DFT results

formula, space group, method, DMC cohesive energy [eV per atom]
beta-TeO3, -, diffusion Monte Carlo on cohesion (with LDA's fixed nodes), 3.30
vaterite-type YBO3, C2/c, diffusion Monte Carlo on cohesion (with LDA's fixed nodes), 7.25
chalcopyrite MgSiAs2, I-42d, diffusion Monte Carlo on cohesion (with LDA's fixed nodes), 3.44